DFT results

HfSiO$_4$ (hafnium silicate) in P2$_1$ by DFT-PBEsol -> mean distance between the hafnium site and the 4 closest atoms 1.932 Å